Simulation summary

compound	theory	remark	E_HO − E_VBM(bulk) [eV]	lowest empty level referenced to the bulk CBM [eV]
Σ53 (6-41)[11-2] symmetric tilt grain boundary in diamond-cubic Si	DFT (PBEsol)	from thin grains and few k-points, so it can be tenths of an eV off; may depend on the cell's size	-0.05	0.16
(-311) twin domain boundary in β-Ga2O3	DFT (PBEsol)	from thin grains and few k-points, so it can be tenths of an eV off; the two grains' band edges are offset, which narrows the gap	0.22	-0.05
the (100) twin boundary in monoclinic ZrO2	DFT (PBEsol)	from thin grains and few k-points, so it can be tenths of an eV off	0.00	0.04
Σ83 (119)[1-10] symmetric tilt grain boundary in rock-salt MgO	DFT (r2SCAN)	from thin grains and few k-points, so it can be tenths of an eV off; the two grains' band edges are offset, which narrows the gap	0.50	-1.40